Computed values

At the DFT (PBEsol) level, Fr2PdBr6 (Fm-3m) shows a formation energy of -1.1 eV/atom.
At the DFT (PBEsol) level, YCuIn (P-62m) shows a volume of 20 Å³/atom.
At the r2SCAN meta-GGA level, a (110) film of TiRuIrAl (roughly 11 Å in thickness, outermost Al sites occupied by In) shows a density of states within about 0.2 eV of the Fermi level of 0.496 states/eV per atom.
According to MGGAC, Ba2FeCu3Ga10 (Cm) has a computed band gap of 0.0 eV.
According to HSE06 hybrid DFT, the (100) facet of Sc5Al3 (I4/mmm) (8.7 Å thick) has a work function of 3.4 eV.
According to r2SCAN meta-GGA, a neutral Si vacancy in Y3AuAl3Si2 (P31m) (27-atom cell) has a mean outward shift of the defect site's first shell of neighbours of -0.020 Å and a largest shift of a host atom of 0.084 Å.
According to HSE06 hybrid DFT, VHf2SeS5 (Cm) has a net magnetic moment of 0.1 μB/atom.
According to r2SCAN meta-GGA, a neutral vacant Sb site in NiSb2 (Pa-3) (Ni-rich limit, 24-atom supercell) has a formation energy of 1.8 eV.
At the DFT (PBEsol) level, GaVO4 (Cmcm) (remark: without LO-TO splitting) shows a highest zone-center phonon frequency of 947 cm-1.
At the HSE06 hybrid DFT level, the (10-10) facet of NaClF2 (R-3m) (6.5 Å thick) shows a computed smallest direct gap of 3.730 eV.
According to HSE06 hybrid DFT, the (11-20) surface of LuLaO2 (R-3m) (10.1 Å film) has a work function of 2.9 eV.
According to DFT (PBEsol), Cu at the Pd position (next to 3 Ag, 6 Pd and 5 Sc) in Sc3Pd4Ag (R-3m) (site fraction 1/16) has a substitution energy of 1.1 eV.
According to HSEsol, the (010) facet of RbAgHgSe2 (C2/m) (4.4 Å thick) has a computed band gap of 2.9 eV.
According to TM, Hf at the Ti position in TiMoSi (P31m) (site fraction 1/9) (remark: doubtful: it includes the strain energy of another functional's geometry) has a substitution energy of -0.1 eV.
According to r2SCAN meta-GGA, the (110) facet of Ni2AgAl3 (P4/mmm) (8.1 Å thick) has a density of states within about 0.2 eV of the Fermi level of 0.449 states/eV per atom.
At the r2SCAN meta-GGA level, B at the P position in CuPN2 (I-42d) (site fraction 1/8) shows a net spin moment of the cell of 2 μB and a largest spin moment on one atom of 0.255 μB.
According to MACE-MPA-0 (machine-learned potential), FeMnCo2Ni8 (P-31m) has a volume of 11 Å³/atom.
At the SCAN level, Hf at the Pb position in pyrite-type PbO2 (Pa-3) (site fraction 1/8) shows a substitution energy of -8.2 eV.
At the HISS level, CoPd5Cu6Sn4 (Fmmm) (remark: doubtful: it includes the strain energy of another functional's geometry) shows an energy of mixing from Co3Cu3Sn2 and Pd3Cu3Sn2 in the Pmmm structure of -22.87 meV/atom.
At the DFT (PBEsol) level, a (111) film of Hf3Si (roughly 7 angstroms thick) shows a work function of 4.2 eV.
At the r²SCAN+D3(BJ) level, a neutral vacant Se site (next to 2 Hf and 1 Ti) in Hf3TiSe6Te2 (P2/m) (24-site supercell) shows a density of states within about 0.4 eV of the Fermi level of 0.432 states/eV per atom.
At the vdW-DF level, K at the Sr position (3-fold site) in Sr2Ag (C2/m) (site fraction 1/24) shows a density of states within about 0.4 eV of the Fermi level of 0.697 states/eV per atom.
At the r²SCAN+rVV10 level, CaNiAsN (P4/nmm) shows a density of states within about 0.2 eV of the Fermi level of 0.415 states/eV per atom.
According to DFT (PBEsol), the (11-20) surface of Y2PtTe (R3m) (6.2 Å film) has an electron affinity of 3.4 eV.